First-principles data

Ba2BiSbO6 (C2/m), (010) surface, 9.0 Å film | r2SCAN+D4 (remark: doubtful: it includes the strain energy of another functional's geometry) | surface energy: 1.14 J/m^2
CsLiTlBi(11-20) (#160), 7.3 Å film | BEEF-vdW (remark: doubtful: it includes the strain energy of another functional's geometry) | surface energy: 0.29 J/m^2
LaBiO<sub>3</sub>(010) (#14), 6.3 Å film | MACE-MPA-0 (machine-learned potential) | surface energy: 0.38 J/m^2
La<sub>2</sub>InGe(010) (#38), 13.9 Å film | r2SCAN+SOC (remark: doubtful: it includes the strain energy of another functional's geometry) | surface energy: 1.09 J/m^2
Au2Zn2In (I4/mmm), (101) surface, 10.7 Å film | DFT-r2SCAN | surface energy: 0.83 J/m^2
GdAg2 (I4/mmm), (110) surface, 13.0 Å film | DFT-r2SCAN | surface energy: 0.94 J/m^2
Sc<sub>2</sub>S<sub>2</sub>Te(010) (#71), 12.6 Å film | DFT (LDA) (remark: doubtful: it includes the strain energy of another functional's geometry) | surface energy: 0.55 J/m^2
BaFeSi<sub>3</sub>(100) (#107), 8.5 Å film | DFT-HSE06 (remark: doubtful: it includes the strain energy of another functional's geometry) | surface energy: -0.20 J/m^2